SbSBr (antimony sulfide bromide) in Pnma was studied in HSE06, where its calculated E_g^dir equals 2.57 eV, its calculated E_g (with SOC) equals 2.30 eV and its calculated smallest same-k valence-to-conduction gap with SOC equals 2.47 eV. Experimentally, it has a band gap of 2.2 eV (single crystal, photoconductivity spectrum) and an optical gap of 2.2 eV (approximate, light absorption).
Within r2SCAN, Li6AuSn in R-3m is found to have a wavelength of the dip in reflectivity of 400 nm and a dip reflectance of 28 %.